{"formula": "L12 MnPt3", "case": "(111)-oriented surface, 11.2-Å-thick slab", "xc": "PBEsol", "net magnetic moment μ [μB per atom]": 1.10}
{"formula": "MnRh", "sg": "Pm-3m", "xc": "PBEsol", "net magnetic moment μ [μB per atom]": 2.02}
{"formula": "C14 ZrMn2", "sg": "P63/mmc", "xc": "r2SCAN", "net magnetic moment μ [μB per atom]": 0.70}
{"formula": "MnNi2Pd3Ge3", "sg": "#38", "xc": "AM05", "net magnetic moment μ [μB per atom]": 0.43}
{"formula": "Pd5Ni", "sg": "#164", "case": "(10-10)-oriented surface, 9.6-Å-thick slab", "xc": "PBE", "net magnetic moment μ [μB per atom]": 0.41}
{"formula": "awaruite (Ni3Fe)", "case": "(111)-oriented surface, 4.0-Å-thick slab", "xc": "PBEsol", "net magnetic moment μ [μB per atom]": 1.18}
{"formula": "Mn2GaSi", "sg": "#31", "case": "(100)-oriented surface, 5.8-Å-thick slab", "xc": "LDA", "net magnetic moment μ [μB per atom]": 1.41}
{"formula": "FeCoB", "sg": "Fmmm", "case": "(110) surface, 3.6 Å film", "xc": "PBE", "net magnetic moment μ [μB per atom]": 1.13}
{"formula": "Na2CoRuO4", "sg": "C2/m", "xc": "PBE", "net magnetic moment μ [μB per atom]": 0.60}
{"formula": "CdCl2-type NiCl2", "case": "freestanding sheet, 3 ML", "xc": "r2SCAN0", "net magnetic moment μ [μB per atom]": 0.67}
{"formula": "MnFePdPt5", "sg": "#38", "xc": "LAK", "net magnetic moment μ [μB per atom]": 1.26}
{"formula": "RhCo", "sg": "#194", "case": "(10-10)-oriented surface, 4.5-Å-thick slab", "xc": "vdW-DF2", "net magnetic moment μ [μB per atom]": 1.27}
{"formula": "2H-BaMnO3", "sg": "P63/mmc", "case": "(11-20) surface, 8.6 Å film", "xc": "PBE", "remark": "not the ground state", "net magnetic moment μ [μB per atom]": 0.58}
{"formula": "CoRhAl2", "sg": "P4/mmm", "case": "(110) surface, 10.4 Å film", "xc": "PBE", "net magnetic moment μ [μB per atom]": 0.07}
{"formula": "MnP", "sg": "#62", "case": "(100)-oriented surface, 10.3-Å-thick slab", "xc": "PBE", "net magnetic moment μ [μB per atom]": 0.90}
{"formula": "Co3Si2", "sg": "#187", "xc": "r2SCAN+rVV10", "net magnetic moment μ [μB per atom]": 0.48}
{"formula": "Tl2VCS", "sg": "#187", "case": "(11-20)-oriented surface, 6.9-Å-thick slab", "xc": "HSEsol", "net magnetic moment μ [μB per atom]": 0.20}
{"formula": "LiCu2F5", "sg": "#63", "case": "(001)-oriented surface, 4.9-Å-thick slab", "xc": "HSE06", "net magnetic moment μ [μB per atom]": 0.25}
{"formula": "NiFe", "case": "(001)-oriented film, film thickness ca. 9 Å, Miller–Bravais indices {10-10} in the underlying hexagonal lattice", "xc": "PBEsol", "net magnetic moment μ [μB per atom]": 1.69}
{"formula": "MnFeB2", "case": "(100) film, about 7 Å thick (on the ordered crystal's own axes)", "xc": "r2SCAN", "net magnetic moment μ [μB per atom]": 1.00}
{"formula": "Fe2Co2PtNi", "sg": "Amm2", "case": "(010) surface, 5.5 Å film", "xc": "PBEsol", "net magnetic moment μ [μB per atom]": 1.77}
{"formula": "CsErSe4", "sg": "P4/nbm", "xc": "HSEsol", "remark": "not the ground state", "net magnetic moment μ [μB per atom]": 0.50}
{"formula": "MnPdGe", "sg": "#189", "case": "(10-10)-oriented surface, 16.2-Å-thick slab", "xc": "PBEsol", "net magnetic moment μ [μB per atom]": 1.15}
{"formula": "LiFe6Ge4", "sg": "R-3m", "case": "(0001) surface, 12.8 Å film", "xc": "LDA", "net magnetic moment μ [μB per atom]": 0.89}
{"formula": "Fe4Pt4NiPd3", "sg": "#1", "xc": "PBE", "net magnetic moment μ [μB per atom]": 1.26}
{"formula": "Fe2Ni3", "sg": "#12", "case": "(100)-oriented surface, 7.1-Å-thick slab", "xc": "PBEsol", "net magnetic moment μ [μB per atom]": 1.53}
{"formula": "Na2CuO2", "sg": "#71", "xc": "PBE", "net magnetic moment μ [μB per atom]": 0.19}
{"formula": "MnNiTe2", "sg": "#166", "case": "(11-20)-oriented surface, 7.6-Å-thick slab", "xc": "PBEsol", "net magnetic moment μ [μB per atom]": 0.86}
{"formula": "Ti3Cr2MoN6", "sg": "#174", "xc": "AM05", "net magnetic moment μ [μB per atom]": 0.01}
{"formula": "B20 MnSi", "xc": "r2SCAN", "net magnetic moment μ [μB per atom]": 0.97, "experimental value": "saturation moment per atom 0.2 μB (B20, spontaneous moment per Mn; helimagnetic in zero field)"}
{"formula": "FeCoNi", "sg": "#156", "case": "(11-20)-oriented surface, 4.9-Å-thick slab", "xc": "PBEsol", "net magnetic moment μ [μB per atom]": 1.73}
{"formula": "CrAlO2Cl2", "sg": "#25", "xc": "rev-vdW-DF2", "net magnetic moment μ [μB per atom]": 0.50}